Calculated properties

gas-phase reaction Fe(CO)4(N2) → Fe(CO)4 + N2 / a collision-limit estimate on ωB97M-V//PBE0-D3(BJ) (remark: not checked against measurements; unsure, as CCSD(T) disagrees; a ground state's spin is unsure; at the collision or kT/h limit) / log10 of an upper bound on the high-pressure rate constant in s⁻¹ (200 °C) 13.0 / log10 of an upper bound on the high-pressure rate constant in s⁻¹ (300 °C) 13.1 / log10 of an upper bound on the high-pressure rate constant in s⁻¹ (400 °C) 13.1
gas-phase reaction [ZnH2]2 → 2 ZnH2 / a collision-limit estimate on ωB97M(2)//PBE0-D3(BJ) (remark: not checked against measurements) / log10 of an upper bound on the high-pressure rate constant in s⁻¹ (200 °C) 9.6 / log10 of an upper bound on the high-pressure rate constant in s⁻¹ (300 °C) 10.6 / log10 of an upper bound on the high-pressure rate constant in s⁻¹ (400 °C) 11.3
gas-phase reaction Y(MeCp)3 → Y(MeCp)2 + MeCp / a collision-limit estimate on CCSD(T)//PBE0-D3(BJ) (remark: not checked against measurements; the program warned about an electronic state) / log10 of an upper bound on the high-pressure rate constant in s⁻¹ (200 °C) -22.9 / log10 of an upper bound on the high-pressure rate constant in s⁻¹ (300 °C) -15.2 / log10 of an upper bound on the high-pressure rate constant in s⁻¹ (400 °C) -9.8
gas-phase reaction TaF3(OH)2 → TaF3(OH) + OH / a collision-limit estimate on ωB97M(2)//PBE0-D3(BJ) (remark: not checked against measurements) / log10 of an upper bound on the high-pressure rate constant in s⁻¹ (200 °C) -34.8 / log10 of an upper bound on the high-pressure rate constant in s⁻¹ (300 °C) -25.5 / log10 of an upper bound on the high-pressure rate constant in s⁻¹ (400 °C) -19.0
gas-phase reaction TiCp(OMe)3 → TiCp(OMe)2 + OMe / a collision-limit estimate on ωB97M-V//PBE0-D3(BJ) (remark: not checked against measurements; unsure, as CCSD(T) disagrees) / log10 of an upper bound on the high-pressure rate constant in s⁻¹ (200 °C) -16.9 / log10 of an upper bound on the high-pressure rate constant in s⁻¹ (300 °C) -10.7 / log10 of an upper bound on the high-pressure rate constant in s⁻¹ (400 °C) -6.3
gas-phase reaction ZrCp2(NEt2)2 → ZrCp2(NEt2) + NEt2 / a collision-limit estimate on ωB97M(2)//PBE0-D3(BJ) (remark: not checked against measurements) / log10 of an upper bound on the high-pressure rate constant in s⁻¹ (200 °C) -10.4 / log10 of an upper bound on the high-pressure rate constant in s⁻¹ (300 °C) -5.0 / log10 of an upper bound on the high-pressure rate constant in s⁻¹ (400 °C) -1.1
the gas-phase reaction SiMe2(NH2)2 → SiMe(NH2)2 + Me / a collision-limit estimate on r2SCAN-D4//PBE0-D3(BJ) (remark: not checked against measurements) / log10 of an upper bound on the high-pressure rate constant in s⁻¹ (200 °C) -20.3 / log10 of an upper bound on the high-pressure rate constant in s⁻¹ (300 °C) -13.4 / log10 of an upper bound on the high-pressure rate constant in s⁻¹ (400 °C) -8.6
the gas-phase reaction SiH2Et2 → SiH2Et + Et / a collision-limit estimate on ωB97M-V//PBE0-D3(BJ) (remark: not checked against measurements) / log10 of an upper bound on the high-pressure rate constant in s⁻¹ (200 °C) -20.0 / log10 of an upper bound on the high-pressure rate constant in s⁻¹ (300 °C) -12.9 / log10 of an upper bound on the high-pressure rate constant in s⁻¹ (400 °C) -8.0